First-principles data

crystal; symmetry; theory; remark; ScBiTe–ScBiSe mixing energy (P4/nmm endmembers as reference) [meV/atom]
tetragonal Sc2Bi2TeSe; P4mm; PET-MAD-S 1.6 (machine-learned potential); -; 18.66
tetragonal Sc4Bi4TeSe3; I4mm; DFT-r2SCAN; doubtful: the cell and its end members may not have kept one structure; 14.08